tetragonal CuZn11Ca2Ge4 in I4/mmm was studied in DFT (PBEsol), where its electronic density of states near the Fermi level (within about 0.4 eV) equals 0.230 states/eV per atom, its maximum phonon frequency at Γ (simulation cell) equals 251.0 cm-1 and its formation energy referenced to the P4/mmm phases of CaCu6Ge2 and CaZn6Ge2 equals -17.26 meV per atom.
a monoclinic Sn2MgNa6(001) slab in C2/m (9.2 Å film) was studied in HSE06 hybrid DFT, where its calculated VBM–CBM gap equals 0.27 eV.
Sn6S5 in C2/m was studied in r2SCAN meta-GGA, where its volume equals 25.1 Å³/atom.
The point defect Ge_Zn[0] (4-fold site) in monoclinic ordered Zn2Sn0.5Ge0.5O4 in C2/m (28-atom cell) was studied in TASK (remark: doubtful), where its calculated largest eigenvalue gap in the neighborhood of the Fermi level equals 0.753 eV.